Calculated properties

indium interstitial close to the amorphous Al2O3/amorphous InGaZn4O7 interface, 4.5 Å into the amorphous Al2O3 from interface 2, bonded to 6 O at charge +3, bonded to 1 Al + 1 O at charge +1 | HSE (remark: one site in one model; shallow levels aren't counted) | stable defect charge from VBM to CBM of amorphous InGaZn4O7: 3 e
substitutional Hf on an Zn site near the amorphous HfO2/amorphous InGaZn4O7 interface, within a-InGaZn4O7, 2.1 Å beyond interface 1, first shell of 4 O | HISS (remark: one site in one model; shallow levels aren't counted) | stable defect charge from VBM to CBM of amorphous InGaZn4O7: 2 e